First-principles data

Q: What does GW (G0W0 from r²SCAN) give for C₂MgN₂ [No. 215]?
A: The theoretical band gap is 11.2 eV.

Q: What does r²SCAN give for intermetallic CaMgCd₄ [No. 216]?
A: The formation enthalpy is -0.2 eV/atom.

Task: estimate the r²SCAN+rVV10 result for Ba₂ScVO₆ (barium scandium vanadium oxide) [No. 225].
Answer: crystallographic density Dx 6.00 g cm⁻³ and cohesive energy 6.37 eV/atom

Q: What does r²SCAN give for intermetallic Fe₂RhPd [No. 139]?
A: The net spin moment is 0.0 μB per atom.

Task: estimate the PBEsol, quasi-harmonic to first order result for VNiP [P-62m].
Answer: average linear thermal expansion coefficient at 300 K (PBEsol) 8.6 ppm/°C, PBEsol mean coefficient of linear thermal expansion (CLTE) between 300 and 1000 K 9.7 ppm/°C, mode-averaged Grüneisen parameter at 300 K calculated with the PBEsol functional 1.81 and (∂P/∂T)_V at 300 K from PBEsol 5.87 MPa/K

Q: What does r²SCAN with independent particles and r²SCAN's gap, at 2000 nm give for Na2PtTe2 [Cmc21] (gap: own, wavelength: 2000, thickness: 500)?
A: The real part of the complex refractive index at 2000 nm is 3.06 and the refractive-index anisotropy at 2000 nm is 0.888.

Task: estimate the optB86b-vdW result for BiHgF₃ (bismuth mercury fluoride) [No. 160].
Answer: crystallographic density Dx 8.09 g cm⁻³ and ΔE vs. competing phases 154 meV/atom

Q: What does r²SCAN+rVV10 give for Tl₂TiO₃ (thallium titanium oxide) [No. 2]?
A: The net spin moment is 0.0 μB per atom.

Q: What does PBE+D3 give for Cl₃Sb [No. 161]?
A: The V/N is 30 Å³ per atom.

Q: What does Boltzmann equation in PET-MAD, on a structure that the potential relaxed and DFT didn't give for marcasite-type OsP₂ [No. 58] (temperature: 300)?
A: The relative coherence contribution to the lattice thermal conductivity at 300 K (BTE, machine-learned potential) is 0.0 %, the fraction of the scattering of heat-carrying phonons arising from four-phonon (4ph) processes at 300 K in a Boltzmann transport calculation with a machine learning interatomic potential (MLIP) is 2 % and the phonon mean free path at 50% cumulative lattice thermal conductivity at 300 K (BTE, machine-learning potential) is 176.7 nm.

Q: What does r²SCAN give for CaGeH [R-3m]?
A: The formation enthalpy is -0.6 eV/atom.

Task: estimate the r²SCAN+rVV10 with independent particles and HSE06's gap, at long wavelengths result for Br₂Cl₂Se [No. 121].
Answer: zero-frequency birefringence at the independent-particle level 0.167 and static refractive index in the independent-particle approximation 2.35